At the PET-OMat-S (machine-learned potential) level, CuAlSTe (space group No. 24) shows a bulk elastic modulus of 60 GPa.

According to PBEsol, NbInSn (space group No. 63) has a bulk elastic modulus of 116 GPa.

According to LDA, MgYSn2 (space group P4/mmm) has a bulk elastic modulus of 66 GPa.

At the SevenNet-0 (machine-learned potential) level, ZrAuRh (space group No. 107) shows a bulk elastic modulus of 155 GPa.

At the LDA level, ZnBiCl (space group Cmcm) shows a bulk elastic modulus of 36 GPa.

According to HSE06+D3(BJ), In₂Ga₂S₃Te (space group No. 8) has a bulk elastic modulus of 36 GPa.

According to PET-OMAD-S (machine-learned potential), Na3As (space group Pm-3m) has a bulk elastic modulus of 11 GPa. In experiments on Na3As (α, P63/mmc), the bulk modulus is 24.5 GPa.

According to PBEsol, Mg₃CuAg₂ (space group No. 123) has a bulk elastic modulus of 74 GPa.

According to PBEsol, Ti3Zn2Ga (space group Cmmm) has a bulk elastic modulus of 126 GPa.

According to PBEsol, CrMoNi10 (space group I4/mmm) has a bulk elastic modulus of 238 GPa.

At the HSE06 level, KYRuH₆ (space group No. 216) shows a bulk elastic modulus of 63 GPa.

At the PBEsol level, CdAs2 (space group I4122) shows a bulk elastic modulus of 45 GPa.